At the GGA-PBEsol level, a MnGe2(101) slab (space group No. 140) (13.2 Å film) shows a vacuum work function of 4.58 eV.
At the HSE06 level, a Pd4Au3Al(100) slab (space group No. 139) (6.1 Å film) shows a vacuum work function of 5.03 eV.
According to GGA-PBEsol, a slab model of the (100) surface of BaCaZn (about 14 Å thick (on the ordered crystal's own axes), with Cd for the outermost Ca) has a vacuum work function of 2.79 eV.
According to HSE06, a Mg3PtPd(001) slab (space group No. 63) (9.1 Å film) has a vacuum work function of 4.12 eV.
According to r²SCAN, a slab model of the (100) surface of Fe4Ni5 (about 11 Å thick ({110} on the underlying cubic axes), with Co for the outermost Fe) has a vacuum work function of 4.36 eV.
At the r2SCAN+SOC level, a Pd2Si(110) slab (space group No. 225) (12.0 Å film) shows a vacuum work function of 4.82 eV. In experiments on Pd2Si (P-62m), the work function is 5.1 eV (approximate mid-value of reported values).
At the GGA-PBEsol level, a Hf2Au3(001) slab (space group No. 129) (14.9 Å film) shows a vacuum work function of 3.98 eV.
According to HLE17, a VHf2TaC4(11-20) slab (space group No. 166) (4.7 Å film) has a vacuum work function of 4.50 eV.